Simulation summary

rev-vdW-DF2//r²SCAN+rVV10 predicts that the etch step (*Ge)2(*GeH)Ge• + CH2F2(g) → (*Ge)2(*GeH)GeF + CH2F(g) (the dangling bond taking F from CH2F2) on hydrogen-passivated Ge(100)-2×1 surface with one hydrogen atom on each dimer atom (simulation box with 1.28 nm² in-plane area) (remark: r2SCAN+rVV10 missed its lab check on barriers; semilocal DFT tends to lower or remove radicals' barriers) has an activation energy E_a with respect to the adsorbed reactant state of 1.06 eV, a transition-state energy relative to the separated reactants of 0.86 eV, an E_a,rev (from adsorbed products) of 0.61 eV and an overall activation barrier including desorption (largest uphill energy difference from any state to a later one) of 1.06 eV.